reduced-density amorphous InGaZnO4 (ρ = 5.24 g cm⁻³), 11 non-hydroxyl O atoms (those within 4 Å of the defect) at interstitial H (charge -1; as a hydroxyl; nearest metals Ga at 2.4 Å, Zn at 2.8 Å, In at 2.9 Å, Ga at 3.0 Å and Ga at 3.2 Å) by r2SCAN (remark: not checked against measurements; a learned potential made the glass; it may ionize in a larger cell; metals trap two of the electrons, and in HSE06 such forms are almost never as stable as charge +1; includes a lasting rearrangement of the glass; without the cell's charged background, about 0.2 eV higher per unit of positive charge) -> average O 1s XPS binding-energy shift (initial-state approximation, referenced to the same atoms without the defect) -0.09 eV
a-InGaZnO (In:Ga:Zn = 4:2:3), 12 non-hydroxyl O atoms (those within 4 Å of the defect) at interstitial H (charge -1; as a hydroxyl; nearest metals Ga at 2.4 Å, Zn at 2.5 Å, Ga at 2.8 Å, Ga at 2.9 Å and In at 3.0 Å) by r2SCAN (remark: not checked against measurements; a learned potential made the glass; it may ionize in a larger cell; metals trap two of the electrons, and in HSE06 such forms are almost never as stable as charge +1; includes a lasting rearrangement of the glass; without the cell's charged background, about 0.2 eV higher per unit of positive charge) -> average O 1s XPS binding-energy shift (initial-state approximation, referenced to the same atoms without the defect) -0.07 eV
a-InGaZnO (In:Ga:Zn = 2:1:1), 9 non-hydroxyl O atoms (those within 4 Å of the defect) at interstitial H (charge -1; as a hydroxyl; nearest metals In at 2.5 Å, In at 2.7 Å, Zn at 2.7 Å, In at 2.8 Å and Ga at 3.0 Å) by r2SCAN (remark: not checked against measurements; a learned potential made the glass; metals trap two of the electrons, and in HSE06 such forms are almost never as stable as charge +1; includes a lasting rearrangement of the glass; without the cell's charged background, about 0.2 eV higher per unit of positive charge) -> average O 1s XPS binding-energy shift (initial-state approximation, referenced to the same atoms without the defect) 0.24 eV
a-InGaZnO (In:Ga:Zn = 1:3:2), 11 non-hydroxyl O atoms (those within 4 Å of the defect) at interstitial H (charge +1; as a hydroxyl; nearest metals Ga at 2.5 Å, Zn at 2.6 Å, Zn at 2.6 Å, Zn at 2.7 Å and Zn at 2.7 Å) by r2SCAN (remark: not checked against measurements; a learned potential made the glass; without the cell's charged background, about 0.2 eV higher per unit of positive charge) -> average O 1s XPS binding-energy shift (initial-state approximation, referenced to the same atoms without the defect) 0.14 eV